inverse spinel magnesium ferrite (P4₁22) by r²SCAN => largest atomic moment 3.79 μB, magnetisation 0.00 T, lead of parallel spins over the best other order -327 meV per magnetic atom [experiment: MgFe2O4 (spinel, Fd-3m): ordered moment 2.48 μB (for Fe, Fe3+ on octahedral B site, 14 mol% Mg on A sites, neutron diffraction), saturation magnetisation 0.138 T (298 K, depends on heat treatment)]
RhTh₃Te₂ (C2/m) by Meep, on r2SCAN+rVV10 => wire-grid extinction ratio at 365 nm 29.6 dB, wire-grid transmittance at 365 nm 65 %